Computed values

Compound  Symmetry  Method  Ni quadrupolar coupling constant CQ (absolute value) [MHz]  Highest NQR transition frequency for Ni [MHz]
ZrNiZn11  C2/m, no. 12  r²SCAN  5.59  2.80